Calculated properties

Formula & System & Theory & Remark & Result \\
\hline
amorphous InGaZnO$_4$ (a-InGaZnO$_4$) & O atom (bonded to 1 In, 1 Ga and 1 Zn; 2.84 Å from the defect) at an O vacancy holding one H (charge +1; as H on metal; the missing O was bonded to 2 In, 1 Ga and 1 Zn; nearest metals In at 2.0 Å, Zn at 2.1 Å, Ga at 2.2 Å, In at 2.8 Å and Zn at 3.2 Å) & LAK on r²SCAN geometries & such values missed their lab check; a learned potential made the glass & ¹⁷O quadrupole coupling constant (C_Q) 4.47 MHz \\
In-Ga-Zn oxide (amorphous, 2:1:2 metal atomic ratio) & O atom (bonded to 2 In and 1 Zn at 2.15 to 2.16 Å), quenched structure 3, no defects & r²SCAN with semicore states & such values missed their lab check; a learned potential made the glass & ¹⁷O quadrupole coupling constant (C_Q) 2.95 MHz \\
In-Ga-Zn oxide (amorphous, 1:3:2 metal atomic ratio) & O atom (bonded to 2 In and 1 Ga at 1.84 to 2.15 Å), quenched structure 2, no defects & r²SCAN & such values missed their lab check; a learned potential made the glass & ¹⁷O quadrupole coupling constant (C_Q) 5.48 MHz; quadrupolar asymmetry parameter η$_Q$ 0.73 \\
amorphous InGaO_x (In/Ga = 3/1) & O atom (bonded to 4 In at 2.14 to 2.35 Å), quenched structure 4, no defects & r²SCAN with semicore states & such values missed their lab check; a learned potential made the glass & ¹⁷O quadrupole coupling constant (C_Q) 2.90 MHz \\
In-Ga-Zn oxide (amorphous, 3:1:2 metal atomic ratio) & O atom (bonded to 1 In, 1 Ga and 1 Zn; to 2 In, 1 Ga and 1 Zn without the defect; 3.10 Å from the defect) at an O vacancy holding two H (charge 0; as two H on metals; the missing O was bonded to 1 In, 1 Ga and 2 Zn; nearest metals Zn at 1.9 Å, Ga at 1.9 Å, Zn at 2.2 Å, In at 2.8 Å and Ga at 3.4 Å) & HSE06 on r²SCAN geometries & such values missed their lab check; a learned potential made the glass & ¹⁷O quadrupole coupling constant (C_Q) 4.13 MHz \\